{"formula": "O2PbPd", "sg": "No. 74", "case": "neutral V_O defect, supercell of 32 atoms", "xc": "DFT (r2SCAN)", "average displacement of first-nearest-neighbor atoms away from the defect site [Å]": -0.236, "maximum host-atom displacement [Å]": 0.252}
{"formula": "Sb2Se6Sn3", "sg": "No. 162", "xc": "DFT (PBEsol)", "average DOS within approximately ±0.4 eV of the Fermi level [states/eV per atom]": 0.184, "G_VRH [GPa]": 18.46, "E_Hill [GPa]": 48.36, "C11 [GPa]": 53.69, "C12 [GPa]": 28.83, "C13 [GPa]": 35.76}
{"formula": "CrFe16Mo3Rh4", "sg": "No. 215", "xc": "DFT (PBEsol)", "remark": "doubtful", "cell volume per atom [Å3/atom]": 11.7}
{"formula": "KNO2", "sg": "No. 14", "case": "(010) slab, 14.3 Å thick film", "xc": "hybrid DFT (HSE06)", "calculated smallest direct gap [eV]": 4.310}
{"formula": "Rh2MoO6", "sg": "P42/mnm", "case": "(001) surface, 9.0 Å film", "xc": "DFT (r2SCAN)", "mean nearest-neighbour (NN) spacing [Å]": 1.902, "film thickness measured between the outermost atomic centers [Å]": 7.351, "minimum interatomic distance [Å]": 1.796}
{"formula": "MoS8TaV2", "sg": "No. 187", "case": "Sb_S defect (site 4 of 4), 1/24 substitution", "xc": "rVV10", "a-axis length [Å]": 3.236, "c-axis length [Å]": 24.75, "average distance from the dopant site to its 3 nearest neighbors [Å]": 3.081, "relative change in volume per atom [%]": 0.204}
{"formula": "AsGe4Si27", "sg": "No. 8", "xc": "GFN1-xTB (tight binding)", "calculated width of the largest electronic gap close to EF [eV]": 0.324, "calculated electronic gap between occupied and empty levels [eV]": 0.000}
{"formula": "HfO2", "sg": "Pbcn", "case": "(001) surface, 10.4 Å film", "measured": "HfO2 (phase not stated): electron affinity = 2.7 eV", "xc": "DFT (LDA)", "CBM depth below vacuum [eV]": 3.14}
{"formula": "GeSeSnTe", "sg": "No. 160", "case": "(010) slab, 4.2 Å thick film", "xc": "HISS", "calculated bandgap [eV]": 1.45}
{"formula": "Ba3Mg2Zn", "sg": "No. 123", "case": "neutral Ba_Mg defect, 24-atom supercell, referenced to the pure elements", "xc": "hybrid DFT (HSE06)", "remark": "doubtful: it includes the strain energy of another functional's geometry", "formation energy [eV]": 0.68}
{"formula": "AlCa2Cu3Ge4", "sg": "No. 115", "case": "Ga_Ge defect (site 2 of 3), 12.5% Ga-doped", "xc": "HSEsol", "average DOS within approximately ±0.4 eV of the Fermi level [states/eV per atom]": 0.207}
{"formula": "AlLa2O6Ru", "sg": "No. 148", "case": "(11-20) slab, 5.5 Å thick film", "xc": "DFT (r2SCAN)", "surface formation energy [J/m2]": 1.07}
{"formula": "CoFe6", "sg": "No. 166", "xc": "DFT (PBEsol)", "a-axis length [Å]": 3.956, "c-axis length [Å]": 16.97, "density [g/cc]": 8.531, "mean nearest-neighbour (NN) spacing [Å]": 2.418, "minimum interatomic distance [Å]": 2.413}
{"formula": "Al2Ga2P3Sb", "sg": "No. 156", "xc": "SOGGA", "G_VRH [GPa]": 35.46, "E_Hill [GPa]": 91.98, "C11 [GPa]": 123.1, "C12 [GPa]": 58.39, "C13 [GPa]": 40.40}
{"formula": "NbPtPd4", "sg": "Cmmm", "xc": "OFR2", "remark": "doubtful: it includes the strain energy of another functional's geometry", "formation enthalpy [eV atom⁻¹]": -0.41}
{"formula": "Ca2O3V", "sg": "No. 12", "xc": "DSH", "calculated width of the largest electronic gap close to EF [eV]": 3.973, "calculated electronic gap between occupied and empty levels [eV]": 3.973, "largest local spin magnetic moment μ_spin [μ_B]": 2.462}